Calculations on H transfer to the surface (Si$_{2}$H$_{6}$* → SiH$_{3}$SiH$_{2}$* + H*) on the Si-terminated NbSi$_{2}$(10$\bar{1}$2) slab with a preadsorbed I layer of 5.2 atoms nm⁻² (A = 1.53 nm²) with harmonic transition-state theory on optB88-vdW//rev-vdW-DF2 (remark: the same calculation in rev-vdW-DF2 missed its lab check on clean surfaces' barriers; the layer rearranges into a higher form than its reference, and a lower one may exist; no saddle, as the path falls straight to the products) yield a log10 of the reverse rate constant in s⁻¹ at 300 °C, per site at unit coverages of 6.3.
With harmonic transition-state theory on rev-vdW-DF2, we obtain for the reaction Si2H6* → 2 SiH3* on Si-terminated IrSi(011) (axes b < a < c) precovered with 5.1 F per nm² (A = 1.57 nm²) (remark: this method missed its lab check on clean surfaces' barriers; only an estimate, as no saddle converged; further bonds break past the saddle) a log10 of the reverse rate constant in s⁻¹ at 300 °C, per site at unit coverages of -13.4.
With harmonic transition-state theory on rev-vdW-DF2, we obtain for Cl transfer to the surface (SiH$_{3}$Cl* → SiH$_{3}$* + Cl*) on the Si-terminated (112) slab of tetragonal WSi$_{2}$ with a preadsorbed F layer of 16.9 atoms nm⁻² (A = 1.24 nm²) (remark: this method missed its lab check on clean surfaces' barriers; the surface itself rearranges; the layer rearranges into a higher form than its reference, and a lower one may exist; the layer has a lower arrangement that the search missed; may include a further rebuilding of the surface) a log10 of the reverse rate constant in s⁻¹ at 300 °C, per site at unit coverages of -14.6.
Calculations on the reaction CO2* → CO* + O* on Rh(100) with harmonic transition-state theory on RPBE//rev-vdW-DF2 yield a log10 of the reverse rate constant in s⁻¹ at 300 °C, per site at unit coverages of 3.7 and a log10 of the probability of reaction per surface impingement from the gas at 300 °C of -8.7.
With harmonic transition-state theory on RPBE//rev-vdW-DF2, we obtain for Si$_{3}$H$_{8}$* → SiH$_{3}$SiH$_{2}$* + SiH$_{3}$* on silicon-terminated C54-TiSi$_{2}$(111) with 4.4 preadsorbed CH$_{3}$CH(CH$_{3}$)O/nm² (A = 1.36 nm²) (remark: the surface itself rearranges; the layer rearranges into a higher form than its reference, and a lower one may exist; an adsorbed state may be short-lived; the layer has a lower arrangement that the search missed; the saddle has no imaginary mode on a rigid slab; counts from the reactant's rearranged layer; the top may be too high, as its layer is in a higher form than the reactant's; the search may have missed a lower arrangement of the layer) a log10 of the reverse rate constant in s⁻¹ at 300 °C, per site at unit coverages of 1.7.
Calculations on the step in which adsorbed Al(CH$_{3}$)$_{2}$ and adsorbed Ti(CH$_{3}$)Cl$_{3}$ react to give adsorbed Al(CH$_{3}$)$_{2}$Cl and adsorbed Ti(CH$_{3}$)Cl$_{2}$ on Al-terminated Al$_{3}$Ti(110) with harmonic transition-state theory on RPBE//rev-vdW-DF2 (remark: an adsorbate has partly split; further bonds break past the saddle) yield a log10 of the reverse rate constant in s⁻¹ at 300 °C, per site at unit coverages of 9.8.
Calculations on the reaction CH3CH(CH3)CH3* → CH3CH(CH2)CH3* + H* on Al-terminated NiAl(100) with harmonic transition-state theory on RPBE//rev-vdW-DF2 yield a log10 of the reverse rate constant in s⁻¹ at 300 °C, per site at unit coverages of 0.0 and a log10 of the probability of reaction per surface impingement from the gas at 300 °C of -14.0.
Calculations on conversion of surface-bound cyclo[C(CH$_{2}$CH)CHCHCHCH] to cyclo[C(CH$_{2}$C)CHCHCHCH] by O adatoms, with OH* as co-product, on Ir(100) with harmonic transition-state theory on r²SCAN+rVV10//rev-vdW-DF2 (remark: the same calculation in rev-vdW-DF2 missed its lab check on barriers) yield a log10 of the reverse rate constant in s⁻¹ at 300 °C, per site at unit coverages of 7.3.
Calculations on HCN* → CH* + N* on the Sc/Si-terminated ScSi(010) surface (lattice constants c < a < b) with harmonic transition-state theory on rev-vdW-DF2 (remark: this method missed its lab check on barriers; a lower minimum than the products' lies just after the saddle) yield a log10 of the reverse rate constant in s⁻¹ at 300 °C, per site at unit coverages of 3.5.
Calculations on the reaction Ni(Cp)* + O* → Ni(cyclo[CCHCHCHCH])* + OH* on Ni(111) with harmonic transition-state theory on r²SCAN+rVV10//rev-vdW-DF2 (remark: the same calculation in rev-vdW-DF2 missed its lab check on barriers; an adsorbate's ring lies on the surface, and has nearly left its metal) yield a log10 of the reverse rate constant in s⁻¹ at 300 °C, per site at unit coverages of 2.9.
Calculations on the reaction Si3H8* → SiH3SiH2SiH2* + H* on Ni/Si-terminated NiSi(010) (axes b < a < c) with harmonic transition-state theory on r²SCAN+rVV10//rev-vdW-DF2 (remark: the same calculation in rev-vdW-DF2 missed its lab check on barriers; an adsorbate has partly split; the barrier may be too low, as DFT didn't follow the whole path) yield a log10 of the reverse rate constant in s⁻¹ at 300 °C, per site at unit coverages of 1.2.
With harmonic transition-state theory on RPBE//rev-vdW-DF2, we obtain for CH$_{3}$C(CH$_{2}$)CH$_{3}$* → CH$_{3}$C(CH$_{2}$)CH$_{2}$* + H* on Al/Cu-terminated θ-CuAl$_{2}$(101) (remark: the surface itself rearranges) a log10 of the reverse rate constant in s⁻¹ at 300 °C, per site at unit coverages of 9.6.
With harmonic transition-state theory on r²SCAN+rVV10//rev-vdW-DF2, we obtain for the Si$_{2}$H$_{6}$* → SiH$_{3}$SiH$_{2}$* + H* step on PtSi(011) with Si termination, axes b < a < c, and 17.7 Pt per nm² preadsorbed (A = 1.58 nm²) (remark: the same calculation in rev-vdW-DF2 missed its lab check on clean surfaces' barriers; a pose with a barely broken bond is lower; an adsorbed state may be short-lived; no saddle, as the path falls straight to the products; may be too fast, as any rise to the separated fragments isn't counted; a reactant or product has no intact minimum) a log10 of the reverse rate constant in s⁻¹ at 300 °C, per site at unit coverages of 0.0.
Calculations on the elementary step CCHCHCC* → CHCHCC* + C* on CoAl(110) with mixed Al/Co termination with harmonic transition-state theory on rev-vdW-DF2 (remark: this method missed its lab check on barriers) yield a log10 of the reverse rate constant in s⁻¹ at 300 °C, per site at unit coverages of 2.9.
Calculations on the reaction HCOOH* → COOH* + H* on Mo(321) precovered with 10.8 F per nm² (1.11 nm² cell) with harmonic transition-state theory on rev-vdW-DF2 (remark: this method missed its lab check on clean surfaces' barriers; the layer rearranges into a higher form than its reference, and a lower one may exist) yield a log10 of the reverse rate constant in s⁻¹ at 300 °C, per site at unit coverages of 6.6.
Calculations on the reaction Si3H8* → SiH3SiH2* + SiH3* on Si-terminated Mo3Si(110) precovered with 14.8 F per nm² (1.35 nm² cell) with harmonic transition-state theory on RPBE//rev-vdW-DF2 (remark: the surface itself rearranges; the layer rearranges into a higher form than its reference, and a lower one may exist; the layer rearranges into a lower form than its reference; the layer has a lower arrangement that the search missed; counts from the reactant's rearranged layer; the top may be too high, as its layer is in a higher form than the reactant's; may include a further rebuilding of the surface; the barrier may be too low, as DFT didn't follow the whole path; an earlier saddle may be higher) yield a log10 of the reverse rate constant in s⁻¹ at 300 °C, per site at unit coverages of -15.2.
With harmonic transition-state theory on RPBE//rev-vdW-DF2, we obtain for surface Al(CH$_{3}$)$_{3}$ splitting into Al(CH$_{3}$)$_{2}$ and CH$_{3}$, all adsorbed, on Al/Ir-terminated IrAl(110) precovered with 9.8 F per nm² (A = 1.02 nm²) (remark: the surface itself rearranges; an adsorbed state may be short-lived; the layer rearranges into a higher form than its reference, and a lower one may exist; the layer has a lower arrangement that the search missed; the search may have missed a lower arrangement of the layer; may include a further rebuilding of the surface; an earlier saddle may be higher) a log10 of the reverse rate constant in s⁻¹ at 300 °C, per site at unit coverages of -1.1.
With harmonic transition-state theory on optB88-vdW//rev-vdW-DF2, we obtain for the elementary step Mo(CO)₆* → Mo(CO)₅* + CO* over Mo/Si-terminated MoSi₂(110) (tetragonal phase) (remark: the same calculation in rev-vdW-DF2 missed its lab check on barriers; a pose with a barely broken bond is lower; DFT didn't follow the whole path; the saddle is mainly another motion than the bond's breaking) a log10 of the reverse rate constant in s⁻¹ at 300 °C, per site at unit coverages of -10.4.
With harmonic transition-state theory on RPBE//rev-vdW-DF2, we obtain for the reaction Ru(Cp)* + O* → Ru(cyclo[CCHCHCHCH])* + OH* on Ru(10-11) (remark: an adsorbate's ring lies on the surface, and has nearly left its metal) a log10 of the reverse rate constant in s⁻¹ at 300 °C, per site at unit coverages of 6.4.
Calculations on the elementary step SiI$_{2}$N(C(CH$_{3}$)(NCH$_{3}$))(CH$_{3}$)* → SiI$_{2}$* + Me-amd* on CoSi$_{2}$(110) with mixed Co/Si termination (Me-amd: N,N'-dimethylacetamidinate) with harmonic transition-state theory on r²SCAN+rVV10//rev-vdW-DF2 (remark: the same calculation in rev-vdW-DF2 missed its lab check on barriers; an adsorbate has partly split) yield a log10 of the reverse rate constant in s⁻¹ at 300 °C, per site at unit coverages of 6.0.
With harmonic transition-state theory on rev-vdW-DF2, we obtain for the reaction Hf(MeCp)2N* + H* → Hf(MeCp)N* + MeCpH* on Hf/N-terminated HfN(100) (MeCpH: 1-methylcyclopentadiene) (remark: this method missed its lab check on barriers; the saddle is only one stage's, and another may be higher; the barrier may be far too high, as the path may not begin at the reactant's lowest pose; DFT didn't follow the whole path) a log10 of the reverse rate constant in s⁻¹ at 300 °C, per site at unit coverages of 4.4.
With harmonic transition-state theory on r²SCAN+rVV10//rev-vdW-DF2, we obtain for the reaction H2* → 2 H* on Ru/Si-terminated CsCl-type RuSi(110) precovered with 14.4 Si per nm² (A = 0.97 nm²) (remark: the same calculation in rev-vdW-DF2 missed its lab check on clean surfaces' barriers; the surface itself rearranges) a log10 of the reverse rate constant in s⁻¹ at 300 °C, per site at unit coverages of 2.9.
Calculations on I transfer to the surface (SiH$_{2}$I$_{2}$* → SiH$_{2}$I* + I*) on the Si-terminated NiSi$_{2}$(111) slab with a preadsorbed Ni layer of 15.6 atoms nm⁻² (A = 1.15 nm²) with harmonic transition-state theory on RPBE//rev-vdW-DF2 yield a log10 of the reverse rate constant in s⁻¹ at 300 °C, per site at unit coverages of 5.6 and a log10 of the probability of reaction per surface impingement from the gas at 300 °C of 0.0.
With harmonic transition-state theory on RPBE//rev-vdW-DF2, we obtain for the reaction SiH$_{2}$I$_{2}$* → SiH$_{2}$I* + I* on Ni-terminated δ-Ni$_{2}$Si(100) (axes b < a < c) precovered with 5.7 CO per nm² (A = 1.05 nm²) (remark: the layer rearranges into a higher form than its reference, and a lower one may exist) a log10 of the reverse rate constant in s⁻¹ at 300 °C, per site at unit coverages of 2.0 and a log10 of the reactive sticking coefficient at 300 °C, neglecting site blocking by the layer of -9.7.